Calculated properties

HSE06 hybrid DFT predicts that SiTe2 (space group Pa-3) (+1.6% uniaxial deformation along [111]) has a calculated band-gap energy of 0.00 eV.
TPSS predicts that the indium scandium oxide InSc3O6 (space group Cm) (cell parameters taken from InGa3O6) has a harmonic average of the effective mass of holes over crystal directions of 2.278 m_0.
rSCAN predicts that Sr2CN2H2 (space group P-3m1) has a calculated band-gap energy of 3.37 eV.
DFT (PBEsol) predicts that BiGaO2S (space group P4mm) has a V/N of 16.0 A^3/atom.
HSE06 hybrid DFT gives ordered Mg0.375Hg0.25Zn0.375S (space group P3m1) a D_calc of 4.287 g/cm³, an average distance from each atom to its closest neighbor of 2.413 Å, a unit-cell parameter a of 3.984 Å, a lattice constant c of 26.11 Å and an avg. NN distance at the Mg site (4 neighbors) of 2.438 Å.
HSE12s predicts that intermetallic MnCo3Fe2Ni2 (space group P-4m2) (remark: not the ground state) has a density of electronic states g(E) within roughly 0.2 eV on either side of the Fermi level of 0.362 states/eV per atom, a spin polarization near EF of -53.93 % and a maximum local spin moment of 3.859 Bohr magnetons.
HSE06 hybrid DFT predicts that the barium strontium gallium oxide Ba2SrGaO (space group P4/mmm) has an incompressibility of 35 GPa.
N12 gives ordered Si0.5Ge0.125Sn0.375 (space group P3m1) a V/N of 25.1 A^3/atom.